Bi4RuI2 (No. 87), T = 300 K / r2SCAN+rVV10 / cubic anharmonic force as a percentage of the harmonic force at classical thermal displacements 19 / % of heat-carrying phonon scattering from 4ph processes 15 / tunnelling contribution as a percentage of thermal conductivity 8
IrLaF6 (No. 225) / r2SCAN (remark: has imaginary modes) / electronic part of the relative permittivity (ε_el) 2.35 / ionic dielectric constant 2.52 / refraction index 1.53 / birefringence 0.000 / below-bandgap Fresnel reflectance 0.044 / clamped-ion polarisability 12.0 Å³ per formula unit
Sn3P4O14 (No. 14), T = 300 K / r2SCAN / phonon frequency below which 50% of the heat is carried 33 cm⁻¹ / phonon frequency below which 90% of the heat is carried 133 cm⁻¹
As2P (No. 12), T = 600 K / r2SCAN+rVV10 / cutoff frequency for 50% of the phonon heat transport in 100 nm grains 63 cm⁻¹ / cutoff frequency for 90% of the phonon heat transport in 100 nm grains 133 cm⁻¹
Ga5As2PS3 (No. 25) / r2SCAN (remark: signs depend on the cell's orientation) / ionic Pockels tensor component r51^ion 0.14 pm/V / ionic Pockels tensor component r23^ion -0.44 pm/V / ionic Pockels tensor component r13^ion 0.35 pm/V / ionic Pockels tensor component r42^ion -0.45 pm/V / ionic Pockels tensor component r33^ion -0.01 pm/V
cubic InKRb2F6 / HSE06 / electronic part of the relative permittivity (ε_el) 1.97 / refraction index 1.40 / birefringence 0.000 / below-bandgap Fresnel reflectance 0.028 / clamped-ion polarisability 11.1 Å³ per formula unit
ZnInRhO4 (Imma) / r2SCAN / square root of the a-axis mean-square displacement of Zn at 298 K 0.071 Å / square root of the b-axis mean-square displacement of Zn at 298 K 0.085 Å / Zn c-axis RMS displacement at 298 K 0.078 Å / square root of the a-axis mean-square displacement of In at 298 K 0.072 Å / square root of the b-axis mean-square displacement of In at 298 K 0.062 Å / In c-axis RMS displacement at 298 K 0.069 Å
anapaite (Ca2Fe(PO4)2·4H2O) / r2SCAN+U and HSE06 / electronic part of the relative permittivity (ε_el) 2.61 / ionic dielectric constant 4.24 / refraction index 1.62 / birefringence 0.041 / below-bandgap Fresnel reflectance 0.056 / clamped-ion polarisability 19.5 Å³ per formula unit; vs lab value: refractive index 1.613 (anapaite, at 589 nm, single listed index)
AlPS4 (No. 23) / r2SCAN+rVV10 / calculated smallest valence-to-conduction band separation at the same k-point 2.95 eV
Ca4GeS5 (No. 79) / HSE06 / electronic part of the relative permittivity (ε_el) 5.47 / refraction index 2.34 / birefringence 0.012 / below-bandgap Fresnel reflectance 0.161 / clamped-ion polarisability 32.6 Å³ per formula unit
IrSe2F (C2/m), at 600 K / r2SCAN / lattice thermal conductivity along the a axis within a single 100 nm grain 6.3 W/m-K / single-grain lattice thermal conductivity κ_l (b axis, 100 nm grain) 3.1 W/m-K / intragrain lattice thermal conductivity along c for a grain size of 100 nm 5.1 W/m-K
GaSO4F (No. 2), T = 300 K / r2SCAN / κ_lat 5.0 W/m-K / lattice thermal conductivity without isotope scattering 5.0 W/m-K / lattice thermal conductivity κ_L for 100 nm grains 3.8 W/m-K / lattice thermal diffusivity α_L 2.1 mm²/s / isochoric heat capacity per unit volume 2.39 MJ/(m³ K) / heat-capacity-weighted anharmonic linewidth-to-frequency ratio in percent 2.0